Crystal, Space group, Case, Theory, Remark, Result, experiment
Au4GeZn, "Fddd, orthorhombic", "(010)-oriented surface, 4.5 Å thin film", DFT (r2SCAN), -, density of states within about 0.2 eV of the Fermi level 0.381 states/eV per atom, -
BaCu2GeSe4, "P3121, trigonal", -, DFT-LDA, doubtful: it includes the strain energy of another functional's geometry, formation energy -0.71 eV/atom, -
Br4Cs2I2Tc, "I4/mmm, tetragonal", "(100)-oriented surface, 7.8 Å thin film", rev-vdW-DF2, -, density of states within about 0.2 eV of the Fermi level 1.573 states/eV per atom, -
H2O6P2Zr, "P-3, trigonal", "free-standing 2D crystal, thickness of 2 layers", TASK, -, mean electron effective mass 1.27 m_e, -
AsSn3Te2, "C2/m, monoclinic", "(001)-oriented surface, 19.7 Å thin film", DFT (r2SCAN), -, work function 4.68 eV, -
Mo2Se8TaTi, "Pmm2, orthorhombic", "Bi_{Mo} defect (site 2 of 2), 1-in-8 replacement", hybrid DFT (HSE06), doubtful: it includes the strain energy of another functional's geometry, substitution energy 2.83 eV, -
BaCaP2Zn, "Cmc21, orthorhombic", "(100)-oriented surface, 6.3 Å thin film", DFT (PBEsol), -, surface energy 0.97 J/m2, -
Mg3Se2Te, "Cc, monoclinic", "Sb_{Se} defect (site 1 of 2), 1-in-16 replacement", SOGGA, -, calculated widest gap near the Fermi level 1.221 eV; calculated gap between filled and empty levels 0.191 eV, -
SrAg2Zn, R-3m, -, hybrid DFT (HSE06), -, density of states within about 0.2 eV of the Fermi level 0.393 states/eV per atom; mean Fermi velocity 8.799 10⁵ m/s, -
InAl2As3, P1, "P substituting for As (site 6 of 6), 1 in 12", TPSS, -, calculated widest gap near the Fermi level 1.266 eV; calculated gap between filled and empty levels 1.266 eV, -
La3O3Sn, "C2/m, monoclinic", "Bi_{Sn} defect, 1-in-4 replacement", DFT (r2SCAN), -, lattice constant a 14.34 Å; lattice constant b 3.989 Å; lattice constant c 12.69 Å; mean distance from the doped site to its 21 nearest neighbours 3.864 Å; change in volume per atom 0.174 %, -
CaCo2Sb2, I4/mmm, "(100) surface, 8.5 Å film", hybrid DFT (HSE06), doubtful: it includes the strain energy of another functional's geometry, surface energy 0.22 J/m2, -
GeMo2Si5Ti, "C2, monoclinic", -, r2SCAN-L, -, calculated band gap 0.00 eV, -
orthorhombic indium(II) sulfide, -, "Ag_{S} defect, 1-in-16 replacement", hybrid DFT (HSE06), doubtful: it includes the strain energy of another functional's geometry, substitution energy 3.90 eV, -
C3Si2Ta, "Cmc21, orthorhombic", "(110)-oriented surface, 14.8 Å thin film", DFT (r2SCAN), -, surface energy 2.49 J/m2, -
cubic perovskite barium metatitanate, -, -, HISS, -, calculated band gap 3.99 eV, "band gap 3.41 eV (thermal gap from high-temperature equilibrium conductivity (above 600 C), conductivity minimum vs PO2)"
CCa2Co, "I-42d, tetragonal", "Ti_{Ca} defect, 1-in-12 replacement", hybrid DFT (HSE06), -, density of states within about 0.4 eV of the Fermi level 0.444 states/eV per atom, -
Ga6Sn, P4/nbm, "(101) surface, 9.4 Å film", WC, -, work function 4.24 eV, -
ordered Hf0.5Ti0.5Zn, "Fm-3m, cubic", "In_{Zn} defect, 1-in-16 replacement", hybrid DFT (HSE06), -, density of states within about 0.4 eV of the Fermi level 0.373 states/eV per atom, -
Ni3V, "Pmmn, orthorhombic", "(100)-oriented surface, 8.1 Å thin film", DFT (r2SCAN), -, work function 5.00 eV, -
AlB2-type molybdenum diboride, -, "Cu_{Mo} defect, 25% Cu-doped", HSE12, -, density of states within about 0.4 eV of the Fermi level 0.286 states/eV per atom, -
ZnIn2S2Se2, P1, "Cu substituting for Zn, 1 in 5", hybrid DFT (HSE06), -, calculated widest gap near the Fermi level 1.191 eV; calculated gap between filled and empty levels 0.758 eV; net spin moment of the cell 1 μB; largest spin moment on one atom 0.378 μB, -
Ga6AlAs7, Imm2, "neutral Ga vacancy (site 3 of 3), 28-atom cell", DFT (PBEsol), -, calculated widest gap near the Fermi level 0.243 eV; calculated gap between filled and empty levels 0.000 eV, -
perovskite IrO3Sr, -, "(100)-oriented surface, 5.6 Å thin film", DFT-LDA, -, density of states within about 0.2 eV of the Fermi level 0.648 states/eV per atom, -
Au4ScV, "P4/mmm, tetragonal", "Ag_{Au} defect (next to 5 Au, 4 Sc and 1 V), 1-in-16 replacement", DFT (r2SCAN), -, density of states within about 0.4 eV of the Fermi level 0.462 states/eV per atom; spin polarisation near the Fermi level 30.65 %; net spin moment of the cell 7.645 μB; largest spin moment on one atom 2.197 μB, -
Ni3Sn-type AlLa3, -, -, DFT-LDA, -, density of states within about 0.2 eV of the Fermi level 1.205 states/eV per atom, -
FNbO3Rb2, "I4mm, tetragonal", -, DFT-LDA, -, calculated smallest direct gap 2.397 eV, -
AuMg5Zn2, "I4/mcm, tetragonal", "Hg_{Au} defect, 25% Hg-doped", vdW-DF3-opt1, -, density of states within about 0.4 eV of the Fermi level 0.326 states/eV per atom, -
C2HfW2, "R-3m, rhombohedral", "P_{C} defect, 1-in-14 replacement", OFR2, -, density of states within about 0.4 eV of the Fermi level 0.433 states/eV per atom, -
Na2CdSnS4, I-4, "Li substituting for Na (site 2 of 2), 1 in 8", MS1, doubtful: it includes the strain energy of another functional's geometry, substitution energy 0.03 eV, -
Al5Ti6W, "Cmmm, orthorhombic", -, SevenNet-0 (machine-learned potential), -, shear modulus (Hill average) 21.97 GPa; Young's modulus (Hill average) 62.27 GPa; Poisson's ratio (Hill average) 0.417; longitudinal speed of sound in a polycrystal 5.477 km/s; transverse speed of sound in a polycrystal 2.064 km/s; elastic Debye temperature 275.2 K, -
BiSb3Te6, "Imm2, orthorhombic", "(100)-oriented surface, 6.5 Å thin film", HISS, doubtful: it includes the strain energy of another functional's geometry, surface energy 0.16 J/m2, -